Calculated properties

L12 PtNi3 [Pm-3m] was studied in LDA, where its D(E) averaged from about 0.2 eV below to about 0.2 eV above EF equals 1.700 states/eV per atom, its spin polarization ratio near the Fermi energy equals -61.63 % and its largest atomic spin magnetic moment equals 0.637 μB. a (11-20)-oriented C2NbSi surface [R3m] (8.0-Å-thick slab) was studied in r²SCAN+rVV10, where its D(E) averaged from about 0.2 eV below to about 0.2 eV above EF equals 0.249 states/eV per atom. Within PBEsol, GeO15Sn2W3 [Cm] is found to have a mean Sn–neighbor distance (5 nearest neighbors) of 2.052 Å and a mean Ge–neighbor distance (5 nearest neighbors) of 1.889 Å. Within LDA, a (1 1 0)-oriented CrMnTe2 surface [P4/mmm] (11.5-Å-thick slab) is found to have a net magnetization of 2.14 Bohr magnetons per atom. A (11-20) film of lutetium diboride (LuB2) (about 10 Å thick, with zirconium in place of the outermost lutetium) was studied in PBEsol, where its average nearest-neighbor distance equals 2.032 Å, its vertical height h between the lowest and highest atoms equals 8.078 Å and its distance from a substituent to the closest unsubstituted atom of the slab equals 2.591 Å. Nb substituting for W (site 2 of 2) in WN [P63/mmc] (1 in 16) was studied in PBEsol (remark: doubtful), where its energy of substitution equals -2.03 eV. C2HfZr [P-6m2] was studied in PBEsol, where its a-axis length equals 3.338 Å, its lattice parameter c equals 5.155 Å, its volumetric mass density equals 9.803 g cm⁻³, its average nearest-neighbor distance equals 2.311 Å and its mean C–neighbor distance (6 nearest neighbors) equals 2.319 Å. A neutral vacant boron site (next to 5 B and 1 C) in rhombohedral boron carbide (60-atom simulation cell) was studied in HSEsol, where its calculated largest spacing between adjacent energy levels near the Fermi level equals 0.811 eV, its calculated energy of the lowest unoccupied state relative to the highest occupied state equals 0.811 eV, its total magnetic moment per cell equals 1 μB and its largest atomic spin magnetic moment equals 0.151 μB. Measurements on undoped B4C (rhombohedral, R-3m) find a band gap of 2.1 eV (298 K, listed as direct). A sheet of PtSSe3Sn was studied in r2SCAN (remark: doubtful), where its CBM depth below vacuum equals 4.69 eV. Within WC, Ge substituting for Al in Zr2AlN [P63/mmc] (25% Ge) is found to have a D(E) averaged from about 0.4 eV below to about 0.4 eV above EF of 0.396 states/eV per atom. Ta substituting for Nb (site 1 of 2) in Nb2WMoS8 [Pmm2] (1 in 8) was studied in LDA, where its D(E) averaged from about 0.4 eV below to about 0.4 eV above EF equals 0.427 states/eV per atom. a (1 0 0)-oriented N2NbTa surface [Amm2] (4.4-Å-thick slab) was studied in SCAN, where its electron work function equals 4.23 eV.